{"formula": "reactant complex of the gas-phase oxidative addition Rh(hfac)(CO) + N2H4 → Rh(hfac)(NH2)2(CO)", "case": "singlet; hfac: hexafluoroacetylacetonate", "xc": "ωB97X-D3(BJ)", "length of the nitrogen–nitrogen bond that breaks during the reaction [Å]": 1.45, "Mayer bond index of the scissile N–N bond": 1.05, "rhodium–nitrogen distance of the shorter bond formed during the reaction [Å]": 2.06, "bond order from Mayer analysis of the shorter Rh–N bond formed on going from reactants to products": 0.60, "Rh–N distance for the longer bond formed in the reaction [Å]": 2.99, "Mayer bond order (MBO) of the longer Rh–N bond made in the reaction": 0.04}